| formula | symmetry | theory | bulk modulus K [GPa] |
|---|---|---|---|
| Ba3Hf2PbO9 | P-3m1 | SevenNet-0 (machine-learned potential) | 135 |
| Rh7In | Fm-3m | DFT (PBEsol) | 260 |
| ZrAl3 | R-3m | r2SCAN meta-GGA | 112 |
| InAl$_2$NAs$_2$ | P3m1, no. 156 | DFT (PBEsol) | 82 |
| B$_4$AsP$_3$ | P$\bar{4}$3m, no. 215 | GFN1-xTB (tight binding) | 159 |
| LiAgO | Cmmm | HSE06 hybrid DFT | 81 |
| Sn2PtSe6 | P-31m | rVV10 | 35 |
| KAg$_2$AsCl$_6$ | R$\bar{3}$, no. 148 | DFT (PBEsol) | 17 |